{"formula": "Ca5O4S", "sg": "R-3m", "xc": "DFT (r2SCAN)", "shear modulus G [GPa]": 69, "elastic modulus [GPa]": 167}
{"formula": "Al5As3S3", "sg": "P3m1", "xc": "r2SCAN+rVV10", "computed band gap [eV]": 0.0}
{"formula": "barium magnesium silicide (BaMg4Si2)", "sg": "P4_2/mnm", "xc": "DFT (r2SCAN)", "bulk modulus [GPa]": 48}
{"formula": "CoSbO4", "sg": "I4_1md", "xc": "r2SCAN+U", "elastic modulus [GPa]": 280}
{"formula": "Cu2HgSiSeS3", "sg": "Cm", "xc": "DFT (r2SCAN)", "bulk modulus [GPa]": 76}
{"formula": "niobium vanadium fluoride (NbV7F16)", "sg": "Immm", "case": "(010)-oriented surface, slab: large", "xc": "the study of adsorption in HSE06 (starting from r2SCAN's structures)", "E_ads(H) from HSE06 [eV]": -0.51}
{"formula": "NaHTeOF6", "sg": "P1", "xc": "r2SCAN+rVV10", "bulk modulus [GPa]": 18}
{"formula": "intermetallic NbMn", "sg": "Pm-3m", "xc": "DFT (r2SCAN)", "bulk modulus [GPa]": 232}
{"formula": "potassium molybdenum selenide (KMo14Se4)", "sg": "P4/mmm", "xc": "DFT (r2SCAN)", "E_form [eV atom⁻¹]": -0.2}
{"formula": "cesium fluoride (Cs5F4)", "sg": "P-3m1", "xc": "DFT (r2SCAN)", "volumetric mass density [g/cm^3]": 4.09, "energy above the lowest-energy combination of other phases [meV atom⁻¹]": 67, "crystal binding energy relative to isolated atoms [eV atom⁻¹]": 3.24, "density of states at the Fermi energy [per eV per atom]": 0.15}
{"formula": "intermetallic BaIrGa3", "sg": "Imma", "xc": "DFT (r2SCAN)", "shear modulus G [GPa]": 41, "elastic modulus [GPa]": 106}
{"formula": "cesium barium rhenium oxide (CsBa2ReO6)", "sg": "P2_1/c", "xc": "DFT (r2SCAN)", "surface area fraction of the dominant form on the equilibrium crystal shape [%]": 33, "flatness of the equilibrium crystal habit": 1.1, "elongation of the Wulff shape": 1.08}
{"formula": "intermetallic LiIr2Pt2", "sg": "P-3m1", "xc": "DFT (LDA)", "magnetization M [μB/atom]": 0.0}
{"formula": "Co2SiP", "sg": "P2_1/c", "xc": "DFT (r2SCAN)", "V/N [A^3/atom]": 11}
{"formula": "RbNaSr2Ir6Si6", "sg": "P4mm", "xc": "r2SCAN+rVV10", "shear modulus G [GPa]": 40, "elastic modulus [GPa]": 99}
{"formula": "Sc2MnAl3", "sg": "R-3m", "case": "(12-32) surface", "xc": "DFT (r2SCAN)", "workfunction [eV]": 3.8}
{"formula": "HgNa2SiSe4", "sg": "I-4", "xc": "r2SCAN+rVV10", "volumetric mass density [g/cm^3]": 4.49, "crystal binding energy relative to isolated atoms [eV atom⁻¹]": 3.11}
{"formula": "Rb4Y2CdHfO8", "sg": "C2/m", "xc": "G0W0 from r2SCAN", "computed G0W0 band gap [eV]": 5.04}
{"formula": "Cs4RbCuO3", "sg": "C2/m", "xc": "DFT (r2SCAN)", "computed minimum direct energy gap [eV]": 1.60, "computed band gap with SOC [eV]": 1.55}
{"formula": "Zr3TaN4", "sg": "P4/mmm", "xc": "DFT-PBEsol", "shear modulus G [GPa]": 159, "elastic modulus [GPa]": 403}
{"formula": "SrMg23O24", "sg": "Cmmm", "xc": "hybrid DFT (HSE06)", "volumetric mass density [g/cm^3]": 3.70, "energy above the lowest-energy combination of other phases [meV atom⁻¹]": 55}
{"formula": "Zr3Ni5Pd4", "sg": "P-3m1", "xc": "DFT (r2SCAN)", "magnetization M [μB/atom]": 0.0}
{"formula": "Ti2Ge2F15", "sg": "P3", "case": "(10-10) surface", "xc": "r2SCAN+U+rVV10", "specific surface energy [J m⁻²]": 0.1}
{"formula": "rubidium lanthanum telluride (RbLa3Te4)", "sg": "P6_3/mmc", "xc": "r2SCAN+rVV10", "volumetric mass density [g/cm^3]": 5.70, "crystal binding energy relative to isolated atoms [eV atom⁻¹]": 4.73, "density of states at the Fermi energy [per eV per atom]": 0.451}
{"formula": "Mo2In2C", "sg": "P63/mmc", "case": "(0001) surface", "xc": "the study of adsorption in HSE06 (starting from r2SCAN's structures)", "E_ads(C) from HSE06 [eV]": 3.98, "E_ads(O) from HSE06 [eV]": 0.30, "E_ads(C) − E_ads(O) (HSE06) [eV]": 3.68}
{"formula": "lanthanum bismuth arsenide (La4BiAs3)", "sg": "I4/mmm", "xc": "r2SCAN+rVV10", "bulk modulus [GPa]": 66}
{"formula": "magnesium nickel oxide (Mg3NiO4)", "sg": "Cmcm", "xc": "r2SCAN+U", "bulk modulus [GPa]": 134}
{"formula": "SrCaTeSe", "sg": "R3m", "xc": "hybrid DFT (HSE06)", "computed band gap [eV]": 2.4}
{"formula": "Ag23PbHgO32P7(100) surface", "sg": "P1", "xc": "DFT (r2SCAN)", "remark": "may be polar", "specific surface energy [J m⁻²]": 0.5}
{"formula": "Zr2O2SeS", "sg": "P2_1", "case": "interstitial H (H_{i})", "xc": "the study of a defect (r2SCAN+rVV10, against HSE06's band edges)", "defect formation enthalpy at mid-gap EF under the growth conditions most favourable to the defect [eV]": 1.44}
{"formula": "trirutile MgSb2O6", "xc": "r2SCAN+rVV10", "magnetization M [μB/atom]": 0.0}
{"formula": "MgCdSn2As4", "sg": "I-4", "case": "(121) surface", "xc": "DFT (r2SCAN)", "specific surface energy [J m⁻²]": 0.7}